Computed values

| Crystal | Symmetry | System | Method | Remark | Substitutional energy [eV] |
|---|---|---|---|---|---|
| CrB-type niobium monoboride | - | S_B center, substitution level 1/14 | HSE | - | 2.23 |
| YBO2Se | Cmc21, No. 36 | S_O center (next to 2 B), substitution level 1/12 | GGA-PBEsol | - | 3.98 |
| ZnCu2Y3Mg3 | P31m, No. 157 | Fe_Cu center, substitution level 1/6 | r²SCAN | - | 1.68 |
| orthorhombic gadolinium nickelate | - | S_O center (4-fold site), substitution level 1/24 | GGA-PBEsol | - | 3.25 |
| Al3Ga5N6P2 | Cm, No. 8 | Ge_P center (next to 3 Al and 1 Ga), substitution level 1/4 | HSE | doubtful: it includes the strain energy of another functional's geometry | 2.82 |
| Mn2Ni5Ge | Pbam | Zn substituting for Ni (site 3 of 3), 1 in 20 | MACE-MPA-0 (machine-learned potential) | - | 0.12 |
| L12-ordered PtFe3 | - | Sb_Pt center, substitution level 1/8 | GGA-PBEsol | - | 0.38 |
| Cu7LaO12 | Im-3, No. 204 | Pt_Cu center (6-fold site), substitution level 1/14 | optB88-vdW | doubtful: it includes the strain energy of another functional's geometry | -0.53 |
| Sn4Pd3IrCa2 | P-4m2, No. 115 | Bi_Sn center (site 1 of 3), substitution level 1/16 | HSE | - | 0.50 |
| Mo4S2Se3Te3 | P1, No. 1 | Sb_Te center (site 2 of 3), substitution level 1/6 | PET-MAD-S 1.6+D3(BJ) (machine-learned potential) | - | 0.67 |
| NbTiGe | I4/mmm, No. 139 | Sn_Nb center, substitution level 1/10 | SevenNet-l3i5 (machine-learned potential) | - | 1.24 |
| In3SbTe6 | P21/m, No. 11 | Pb_Sb center, substitution level 1/4 | r2SCAN+rVV10+SOC | doubtful: it includes the strain energy of another functional's geometry | -0.51 |